DFT results

r2SCAN meta-GGA run on cubic HfRhSn (space group F-43m) finished: lowest intraband plasma frequency over all polarization directions = 3.92 eV, largest principal value of the plasma frequency tensor = 3.92 eV, RMS Fermi velocity vF,rms = 3.26 10⁵ m/s, resistivity–mean free path product = 11.4 10⁻¹⁶ Ω m², product of bulk resistivity and mean free path along the most favourable axis = 11.4 10⁻¹⁶ Ω m², resistivity scaling figure of merit ρ0 × λ (worst axis) = 11.4 10⁻¹⁶ Ω m²
r2SCAN meta-GGA run on tetragonal Mn3GaAs (space group P4/nmm) finished: lowest intraband plasma frequency over all polarization directions = 2.04 eV, largest principal value of the plasma frequency tensor = 2.28 eV, RMS Fermi velocity vF,rms = 2.27 10⁵ m/s, resistivity–mean free path product = 24.7 10⁻¹⁶ Ω m², product of bulk resistivity and mean free path along the most favourable axis = 23.5 10⁻¹⁶ Ω m², resistivity scaling figure of merit ρ0 × λ (worst axis) = 27.5 10⁻¹⁶ Ω m²
r2SCAN meta-GGA run on Hf3Os2IrGe3 (space group Ima2) finished: lowest intraband plasma frequency over all polarization directions = 1.45 eV, largest principal value of the plasma frequency tensor = 3.81 eV, RMS Fermi velocity vF,rms = 3.80 10⁵ m/s, resistivity–mean free path product = 32.0 10⁻¹⁶ Ω m², product of bulk resistivity and mean free path along the most favourable axis = 15.0 10⁻¹⁶ Ω m², resistivity scaling figure of merit ρ0 × λ (worst axis) = 74.8 10⁻¹⁶ Ω m²
r2SCAN meta-GGA run on hexagonal Zr3Be5Zn (space group P-62m) finished: lowest intraband plasma frequency over all polarization directions = 3.61 eV, largest principal value of the plasma frequency tensor = 5.41 eV, RMS Fermi velocity vF,rms = 4.34 10⁵ m/s, resistivity–mean free path product = 12.0 10⁻¹⁶ Ω m², product of bulk resistivity and mean free path along the most favourable axis = 7.2 10⁻¹⁶ Ω m², resistivity scaling figure of merit ρ0 × λ (worst axis) = 17.7 10⁻¹⁶ Ω m²
r2SCAN meta-GGA run on tetragonal CeSi2 (space group I4_1/amd) finished: lowest intraband plasma frequency over all polarization directions = 4.31 eV, largest principal value of the plasma frequency tensor = 4.57 eV, RMS Fermi velocity vF,rms = 4.71 10⁵ m/s, resistivity–mean free path product = 13.2 10⁻¹⁶ Ω m², product of bulk resistivity and mean free path along the most favourable axis = 12.4 10⁻¹⁶ Ω m², resistivity scaling figure of merit ρ0 × λ (worst axis) = 13.7 10⁻¹⁶ Ω m²
r2SCAN meta-GGA run on Pa2NiAsP (space group P63/mmc) finished: lowest intraband plasma frequency over all polarization directions = 0.46 eV, largest principal value of the plasma frequency tensor = 0.69 eV, RMS Fermi velocity vF,rms = 1.19 10⁵ m/s, resistivity–mean free path product = 209.9 10⁻¹⁶ Ω m², product of bulk resistivity and mean free path along the most favourable axis = 145.3 10⁻¹⁶ Ω m², resistivity scaling figure of merit ρ0 × λ (worst axis) = 269.9 10⁻¹⁶ Ω m²
r2SCAN meta-GGA run on tetragonal Th5OsAs4 (space group P4/nmm) finished: lowest intraband plasma frequency over all polarization directions = 0.85 eV, largest principal value of the plasma frequency tensor = 3.92 eV, RMS Fermi velocity vF,rms = 4.36 10⁵ m/s, resistivity–mean free path product = 24.5 10⁻¹⁶ Ω m², product of bulk resistivity and mean free path along the most favourable axis = 17.1 10⁻¹⁶ Ω m², resistivity scaling figure of merit ρ0 × λ (worst axis) = 180.0 10⁻¹⁶ Ω m²
r2SCAN meta-GGA run on orthorhombic La3Pt4Ge4 (space group Immm) finished: lowest intraband plasma frequency over all polarization directions = 3.02 eV, largest principal value of the plasma frequency tensor = 3.97 eV, RMS Fermi velocity vF,rms = 4.21 10⁵ m/s, resistivity–mean free path product = 17.8 10⁻¹⁶ Ω m², product of bulk resistivity and mean free path along the most favourable axis = 13.6 10⁻¹⁶ Ω m², resistivity scaling figure of merit ρ0 × λ (worst axis) = 26.3 10⁻¹⁶ Ω m²